First-principles data

hybrid DFT (HSE06) predicts that F substituting for O (2-fold site) in WInO4 [P21/c] (1 in 16) has a near-Fermi-level density of states (DOS, window half-width ≈ 0.4 eV) of 0.305 states/eV per atom.
DFT (r2SCAN) gives Ni_Cu (site 3 of 4) in AlCu4Ag2 [R3m] (Ni doping level: 6.25%) a near-Fermi-level density of states (DOS, window half-width ≈ 0.4 eV) of 0.291 states/eV per atom.
r2SCAN+D3(BJ) predicts that Cu7SrO12 [Im-3] has a near-Fermi-level density of states (DOS, window half-width ≈ 0.4 eV) of 0.412 states/eV per atom.
DFT (LDA) gives Ti2Ge [I4/mmm] a near-Fermi-level density of states (DOS, window half-width ≈ 0.4 eV) of 0.957 states/eV per atom.
DFT (PBEsol) predicts that Hg substituting for Al (next to 8 Al and 4 W) in W2RuAl5 [P4/mmm] (1 in 20) has a near-Fermi-level density of states (DOS, window half-width ≈ 0.4 eV) of 0.619 states/eV per atom.
DFT (PBEsol) predicts that Ag_Cu (next to 9 Cu and 3 Ni) in Cu3Ni3Co [R3m] (Ag doping level: 16.7%) has a near-Fermi-level density of states (DOS, window half-width ≈ 0.4 eV) of 1.007 states/eV per atom, a near-E_F spin polarization of -54.35 %, a M_tot per cell of 6.497 μB and a highest spin moment of any atom of 1.663 μB.
DFT (PBEsol) gives Ga6FeY2 [Fm-3m] a near-Fermi-level density of states (DOS, window half-width ≈ 0.4 eV) of 0.462 states/eV per atom, a near-E_F spin polarization of -39.32 %, a highest spin moment of any atom of 1.574 μB, a magneto-crystalline anisotropy energy per atom (positive values indicate an easy axis) of 0.000 meV atom⁻¹, a MAE per unit volume (positive for easy-axis anisotropy) of 0.000 MJ/m³ and a local orbital moment on the most magnetic species of 0.078 μB.
DFT (PBEsol) gives V_Ti^0 in Al4CoTi [Amm2] (supercell size: 36 atoms) a near-Fermi-level density of states (DOS, window half-width ≈ 0.4 eV) of 0.535 states/eV per atom.
r2SCAN+SOC predicts that Lu_Y (11-fold site) in Bi2GaY6 [P31m] (1 out of 18) has a near-Fermi-level density of states (DOS, window half-width ≈ 0.4 eV) of 1.231 states/eV per atom.
MS1 predicts that Fe3Ni5 [R3m] has a near-Fermi-level density of states (DOS, window half-width ≈ 0.4 eV) of 0.792 states/eV per atom, a near-E_F spin polarization of -58.13 % and a highest spin moment of any atom of 2.684 μB.
r2SCAN+SOC gives Sn_Bi in BiInAu [C2/m] (1 out of 8) a near-Fermi-level density of states (DOS, window half-width ≈ 0.4 eV) of 0.367 states/eV per atom.
DFT (r2SCAN) predicts that Pt substituting for Au (next to 9 Au and 3 Zn) in Au3Zn [R-3m] (8.33% Pt) (remark: doubtful) has a near-Fermi-level density of states (DOS, window half-width ≈ 0.4 eV) of 0.332 states/eV per atom.
DFT (PBEsol) gives V_Mg^0 (6-fold site) in Zn2AuMg5 [Fmmm] (supercell size: 32 atoms) a near-Fermi-level density of states (DOS, window half-width ≈ 0.4 eV) of 0.326 states/eV per atom.
hybrid DFT (HSE06) predicts that Fe_Ir^0 (site 3 of 7) in Ir13Fe3 [Amm2] (supercell size: 32 atoms) has a near-Fermi-level density of states (DOS, window half-width ≈ 0.4 eV) of 0.589 states/eV per atom, a near-E_F spin polarization of -0.85 %, a M_tot per cell of 28.05 μB and a highest spin moment of any atom of 3.686 μB.
DFT (r2SCAN) predicts that Cr4AlTe8 [F-43m] has a near-Fermi-level density of states (DOS, window half-width ≈ 0.4 eV) of 0.312 states/eV per atom, a near-E_F spin polarization of 40.50 % and a highest spin moment of any atom of 3.254 μB.
HISS predicts that Pt_Cu^0 (site 1 of 3) in Cu3Pd4Pt [Pmma] (supercell size: 32 atoms) has a near-Fermi-level density of states (DOS, window half-width ≈ 0.4 eV) of 0.442 states/eV per atom.
hybrid DFT (HSE06) gives Ga4Zn3PtSr2 [P-4m2] a near-Fermi-level density of states (DOS, window half-width ≈ 0.4 eV) of 0.369 states/eV per atom.
hybrid DFT (HSE06) predicts that Nb_Ti (8-fold site) in CuTi5Sb3 [P6_3/mcm] (1 out of 20) has a near-Fermi-level density of states (DOS, window half-width ≈ 0.4 eV) of 0.453 states/eV per atom.
vdW-DF-cx predicts that Co2Fe2SiGe [Pmn2_1] has a near-Fermi-level density of states (DOS, window half-width ≈ 0.4 eV) of 1.007 states/eV per atom, a near-E_F spin polarization of -45.89 % and a highest spin moment of any atom of 2.200 μB.
DFT (r2SCAN) gives Li_Si in PdNbSi [Pnma] (Li doping level: 12.5%) a near-Fermi-level density of states (DOS, window half-width ≈ 0.4 eV) of 0.509 states/eV per atom.
DFT (r2SCAN) gives a neutral Si vacancy (next to 2 Si, 4 Ta and 2 Ti) in TiTa2VSi8 [C2] (36-atom cell) a near-Fermi-level density of states (DOS, window half-width ≈ 0.4 eV) of 0.380 states/eV per atom.
DFT (r2SCAN) gives Sc substituting for Zr (site 3 of 3) in HfZr5In6 [Immm] (1 in 15) a near-Fermi-level density of states (DOS, window half-width ≈ 0.4 eV) of 0.620 states/eV per atom.
DFT (r2SCAN) predicts that Cr_V in V2Nb2C3 [C2/m] (Cr doping level: 25%) has a near-Fermi-level density of states (DOS, window half-width ≈ 0.4 eV) of 0.473 states/eV per atom.
r2SCAN+D3(BJ) gives V_O^0 (next to 1 Ir) in Bi2IrLiO6 [R3] (supercell size: 30 atoms) a near-Fermi-level density of states (DOS, window half-width ≈ 0.4 eV) of 0.420 states/eV per atom.
DFT (r2SCAN) gives In8AuY2 [P4/mmm] a near-Fermi-level density of states (DOS, window half-width ≈ 0.4 eV) of 0.389 states/eV per atom.
DFT (r2SCAN) predicts that Ir_Co^0 in CoRh9Ir2 [P4/mmm] (supercell size: 48 atoms) (remark: not the ground state) has a near-Fermi-level density of states (DOS, window half-width ≈ 0.4 eV) of 1.160 states/eV per atom, a near-E_F spin polarization of -0.17 %, a M_tot per cell of 8.541 μB and a highest spin moment of any atom of 2.227 μB.
r2SCAN+rVV10 gives a neutral O vacancy in CuCo2O4 [Fd-3m] (28-atom cell) a near-Fermi-level density of states (DOS, window half-width ≈ 0.4 eV) of 0.582 states/eV per atom, a near-E_F spin polarization of -38.23 %, a M_tot per cell of 1.989 μB and a highest spin moment of any atom of 0.419 μB.
hybrid DFT (HSE06) gives V_Si^0 in Ni3PdGeSi3 [R3] (supercell size: 32 atoms) (remark: doubtful: the average over energy may be far from the value at the Fermi level itself, and can even change the other way) a near-Fermi-level density of states (DOS, window half-width ≈ 0.4 eV) of 0.263 states/eV per atom.
DFT (r2SCAN) predicts that Au_Pd (site 1 of 4) in Pd7Pt3 [P-1] (1 out of 21) has a near-Fermi-level density of states (DOS, window half-width ≈ 0.4 eV) of 1.554 states/eV per atom.
DFT (PBEsol) gives NiRuW2 [P4/mmm] a near-Fermi-level density of states (DOS, window half-width ≈ 0.4 eV) of 0.603 states/eV per atom.
DFT (PBEsol) predicts that Sr_Nb (site 1 of 3) in Nb5Si3 [Fmmm] (1 out of 20) has a near-Fermi-level density of states (DOS, window half-width ≈ 0.4 eV) of 0.442 states/eV per atom.
hybrid DFT (HSE06) gives SrGe3 [I4/mmm] a near-Fermi-level density of states (DOS, window half-width ≈ 0.4 eV) of 0.330 states/eV per atom.